We ran r2SCAN on LaAu2Zn (Cmcm, orthorhombic) and found that its interband contribution to ε2 at 3 eV is 5.9 and its interband contribution to ε2 at 5 eV is 7.1.